First-principles data

[PBEsol] monoclinic PdNi3Sn2Si2 (Pm): density ρ = 7.950 g/cm^3, mean nearest-neighbour (NN) spacing = 2.361 angstrom, a = 5.272 angstrom, b = 3.631 angstrom, c lattice constant = 6.285 angstrom, angle between the a and c axes of the conventional cell = 90.31 °